Q: What does PBEsol+D3(BJ)-ATM give for Cd4SSe2Te (P-4m2)?
A: The Θ$_D$ (elastic) is 176.8 K.

Task: estimate the LDA result for MgInBr$_2$Cl (P4/mmm, no. 123).
Answer: Θ$_D$ (elastic) 240.1 K

Task: estimate the GGA-PBEsol result for WRh$_2$Al (I4/mmm, no. 139).
Answer: Θ$_D$ (elastic) 363.6 K

Q: What does GGA-PBEsol give for Sc$_2$HfLi (P4/mmm, no. 123)?
A: The Θ$_D$ (elastic) is 249.6 K.

Task: estimate the GGA-PBEsol result for CdIn$_2$SiN$_4$ (I$\bar{4}$2m, no. 121).
Answer: Θ$_D$ (elastic) 450.8 K

Task: estimate the GGA-PBEsol result for W$_3$V (Cmcm, no. 63).
Answer: Θ$_D$ (elastic) 373.8 K

Task: estimate the GGA-PBEsol result for ordered Mg$_{0.2}$Zn$_{0.8}$O (C2/m, no. 12).
Answer: Θ$_D$ (elastic) 545.2 K

Q: What does GGA-PBEsol give for ordered Cd$_{0.5}$Zn$_{0.5}$S$_{0.75}$Se$_{0.25}$ (Amm2, no. 38)?
A: The Θ$_D$ (elastic) is 258.5 K.

Task: estimate the GGA-PBEsol result for Sr$_2$MgTeO$_6$ (C2/m, no. 12).
Answer: Θ$_D$ (elastic) 427.8 K

Task: estimate the GGA-PBEsol result for Zn7Se5Te2 (R3m).
Answer: Θ$_D$ (elastic) 256.4 K

Q: What does GGA-PBEsol give for CuAgZnSiS4 (I-4)?
A: The Θ$_D$ (elastic) is 321.9 K.

Task: estimate the GGA-PBEsol result for Hf$_4$Ga$_3$Si$_5$ (Cm, no. 8).
Answer: Θ$_D$ (elastic) 419.3 K

Q: What does GGA-PBEsol give for MgLaYAl (F$\bar{4}$3m, no. 216)?
A: The Θ$_D$ (elastic) is 300.9 K.

Task: estimate the GGA-PBEsol result for BaRhAg$_2$ (R$\bar{3}$m, no. 166).
Answer: Θ$_D$ (elastic) 191.7 K

Task: estimate the GGA-PBEsol result for HfNi2Cu (I4/mmm).
Answer: Θ$_D$ (elastic) 365.0 K

Task: estimate the PET-OMAD-S (machine-learned potential) result for GaAl$_2$B$_2$N$_5$ (Imm2, no. 44).
Answer: Θ$_D$ (elastic) 980.8 K

Task: estimate the MACE-MPA-0+D3(BJ) (machine-learned potential) result for Ba2Sb2O5 (P21/c).
Answer: Θ$_D$ (elastic) 272.4 K

Q: What does GGA-PBEsol give for Li$_2$HfWO$_6$ (R$\bar{3}$, no. 148)?
A: The Θ$_D$ (elastic) is 520.6 K.

Task: estimate the GGA-PBEsol result for YTlSTe (R3m, no. 160).
Answer: Θ$_D$ (elastic) 179.5 K

Q: What does PET-MAD-S 1.6 (machine-learned potential) give for InGaAlSb$_3$ (Cmc2$_1$, no. 36)?
A: The Θ$_D$ (elastic) is 233.4 K.

Q: What does r²SCAN give for TiNiAl$_2$ (P4/mmm, no. 123)?
A: The Θ$_D$ (elastic) is 579.5 K.

Task: estimate the GGA-PBEsol result for Ba$_2$AgAsO$_6$ (I4/m, no. 87).
Answer: Θ$_D$ (elastic) 329.6 K

Task: estimate the GGA-PBEsol result for IrGaAl$_2$ (Cmcm, no. 63).
Answer: Θ$_D$ (elastic) 391.3 K

Q: What does GGA-PBEsol give for NaLi$_2$BiCl$_6$ (R3, no. 146)?
A: The Θ$_D$ (elastic) is 205.9 K.

Q: What does GGA-PBEsol give for MnGe$_4$ (Im$\bar{3}$m, no. 229)?
A: The Θ$_D$ (elastic) is 303.3 K.

Q: What does GGA-PBEsol give for SrHfNb$_2$O$_8$ (P$\bar{3}$m1, no. 164)?
A: The Θ$_D$ (elastic) is 258.5 K.

Q: What does GGA-PBEsol give for ZrTiAu (I4mm, no. 107)?
A: The Θ$_D$ (elastic) is 286.5 K.

Q: What does GGA-PBEsol give for Ti$_2$MoAl$_5$ (Pmm2, no. 25)?
A: The Θ$_D$ (elastic) is 545.6 K.

Q: What does SevenNet-l3i5 (machine-learned potential) give for YLuVAsO$_8$ (I$\bar{4}$m2, no. 119)?
A: The Θ$_D$ (elastic) is 434.1 K.

Q: What does GFN1-xTB (tight binding) give for Cu$_2$CdI$_4$ (I$\bar{4}$2m, no. 121)?
A: The Θ$_D$ (elastic) is 147.6 K.

Q: What does PET-OMat-S (machine-learned potential) give for Sr$_2$PdAl$_2$Ga (P$\bar{6}$m2, no. 187)?
A: The Θ$_D$ (elastic) is 253.2 K.

Task: estimate the r²SCAN result for CsYIn$_2$I$_2$Br$_4$ (P1, no. 1).
Answer: Θ$_D$ (elastic) 90.14 K